First-principles data

formula  space group  system  theory  remark  result
Ruddlesden-Popper O4SnSr2  I4/mmm, tetragonal  under 3 GPa  vdW-DF-cx  -  hole mass (harmonic mean over directions) 1.323 m_e
Al3Pd2Y  P6/mmm, hexagonal  -  HSE06  -  density of states within about 0.2 eV of the Fermi level 0.368 states/eV per atom
C16H20S2  P-1  -  r2SCAN+D3(BJ)  -  lowest optical phonon at the zone centre (negative if imaginary) 48.49 cm⁻¹
CuAg3Mo2Te8  F222  -1% biaxial strain in the (010) plane  r2SCAN+rVV10  -  volume 30.5 Å³/atom
GeP4S7  P-3m1, trigonal  -  PET-OMAD-S (machine-learned potential)  doubtful: it includes the strain energy of another functional's geometry  formation energy -0.05 eV/atom
PtSe2  R-3m, rhombohedral  -  HSE06  -  theoretical smallest direct gap 1.154 eV
CsO8Sb2Ta  C2/m, monoclinic  lattice parameters set to CsTaAs2O8 values  r2SCAN  -  theoretical smallest direct gap 3.155 eV
CuGaMg4  I422, tetragonal  under 2 GPa  PBEsol  -  volume 18.2 Å³/atom
CoCu5Ni2  C2/m, monoclinic  -  PBEsol  -  theoretical band gap 0.00 eV
C8Hf2Mo3Ta3  P2/m, monoclinic  -  PBEsol  -  density of states within about 0.4 eV of the Fermi level 0.330 states/eV per atom
Ag2LiPt9  P-3m1, trigonal  under biaxial strain of +0.8% in the (0001) plane  SevenNet-0 (machine-learned potential)  -  volume 15.8 Å³/atom
ORbS2V2  P4/mmm, tetragonal  -  HSE06  -  volume 19.0 Å³/atom